DFT results

With r2SCAN+rVV10, we obtain for La4Sb2AsN2 (space group C2/m) a plasma frequency of 1.79 eV, a rms Fermi velocity of 3.29 ×10⁵ m/s, a resistivity times mean free path of 61.2 ×10⁻¹⁶ Ω m², a lowest plasma frequency of 0.69 eV, a highest plasma frequency of 2.69 eV and a resistivity times mean free path along best axis of 36.4 ×10⁻¹⁶ Ω m².